1. an isolated pair of neutral Ni and Se atoms, lowest electronic state found, head-on collision, by centre-of-mass energy: scalar-relativistic PBE0 (remark: not checked against measurements) distance of closest approach (at 1000 eV) 0.568 Å, distance of closest approach (at 3000 eV) 0.3958 Å
2. O1-cobalt dioxide in P-3m1: rev-vdW-DF2 (remark: has imaginary modes; open d shells are described poorly without a U; only collinear orders in a small cell were searched) net magnetic moment per formula unit 0.78 μB, largest atomic moment 0.59 μB
3. tetragonal-phase (P4mm) BaTiO3(001) with SrO-terminated SrVO3(001) top and bottom contacts shorted together, 17 cation layers, TiO2-terminated, cubic perovskite SrVO3 strained to match the film, abrupt interfaces, single domain: PBEsol on r2SCAN+rVV10 geometries (remark: the same calculation in HSE06 missed its lab check; sensitive to spin; carriers spilled into the film in r2SCAN+rVV10, so barriers and fields reflect a pinned band edge, not the interface) electron barrier (interface that the polarization points away from) 0.28 eV, electron barrier (interface that the polarization points toward) -0.26 eV, hole barrier (interface that the polarization points away from) 1.53 eV, hole barrier (interface that the polarization points toward) 2.07 eV
4. H + ZnCl2 → HCl + ZnCl (abstraction, gas phase): ωB97M-V//ωB97X-D3(BJ) (remark: this method missed its lab check on activation energies) activation enthalpy at 298 K (from separated reactants, doublet path) 27.9 kJ/mol